{"compound": "rhombohedral BSiPN4", "space_group": "#146", "system": "biaxial ε∥ = +4.5%, (10-10) plane", "method": "PBEsol+D3", "energy relative to the unstrained cell [meV/atom]": 63.09, "mean in-plane stress, positive in tension [GPa]": 17.81}
{"compound": "rhombohedral manganese hexafluorozirconate (MnZrF6)", "space_group": "#148", "system": "with the lattice vectors of MnVF6", "method": "PET-OMat-S (machine-learned potential)", "remark": "without LO-TO splitting", "highest zone-center phonon frequency [cm⁻¹]": 612}
{"compound": "scheelite-type BaWO4", "space_group": "I41/a", "system": "-3% biaxial strain in the (001) plane", "method": "G0W0+BSE", "binding energy of the lowest direct exciton [eV]": 2.046, "energy of the lowest bright exciton [eV]": 5.881, "refractive index at 589 nm with excitons": 1.858, "measured": "unstrained BaWO4 (tetragonal, I41/a): refractive index 1.84 (at 1064 nm)"}
{"compound": "monoclinic PtPdIn", "space_group": "#12", "system": "+3.6% [010]/[001] shear strain", "method": "PET-OMAD-S (machine-learned potential)", "lowest optical phonon at the zone centre (negative if imaginary) [cm⁻¹]": 70.22}